Calculated properties

According to WC, Au substituting for Ag in LaAgPbSb (P4/nmm) (1 in 8) has a DOS near EF (about ±0.4 eV) of 0.562 states/eV per atom.
At the DFT-PBE level, trigonal Ge2Si3C3Sn2 (P3m1, #156) shows a DOS near EF (about ±0.4 eV) of 0.113 states/eV per atom.
According to PBE+D3(BJ), GaSiGe2 (P1) has a DOS near EF (about ±0.4 eV) of 0.365 states/eV per atom.
According to MS2, orthorhombic Hf5CN4 (Immm, #71) has a DOS near EF (about ±0.4 eV) of 0.269 states/eV per atom.
At the DFT (LDA) level, Nb replacing W (NbW) in trigonal TaWSSe3 (P3m1, #156) (25% Nb) shows a DOS near EF (about ±0.4 eV) of 0.478 states/eV per atom.
At the DFT (LDA) level, trigonal ordered Sn0.375Si0.125Ge0.5 (P3m1, #156) shows a DOS near EF (about ±0.4 eV) of 0.170 states/eV per atom.
At the PBE+D3(BJ) level, Bi replacing W (BiW) (site 2 of 2) in trigonal TaW2MoSe8 (P3m1, #156) (25% Bi) shows a DOS near EF (about ±0.4 eV) of 0.283 states/eV per atom.
According to DFT-PBEsol, trigonal Sn4Ge7Si (P3m1, #156) has a DOS near EF (about ±0.4 eV) of 0.154 states/eV per atom.